[r2SCAN] La3Rh2In2Ga (Amm2) (remark: doubtful: the reference from which the result counts may be unsound): energy relative to the composition-weighted average of La3Rh2In3 and La3Rh2Ga3 in their P-62m forms = 3.358 meV/atom